Simulation summary

With r²SCAN, we obtain for intergranular N in bcc W (Σ19 (116)[1-10] symmetric tilt boundary) (interstitial occupancy, solute areal density of 1.62×10¹⁴ cm⁻²) a shortest N–W interatomic distance of 2.05 Å, a net atomic charge of the N solute from Bader analysis of -1.53 e and a change in grain boundary normal expansion with respect to the clean boundary of 0.04 Å.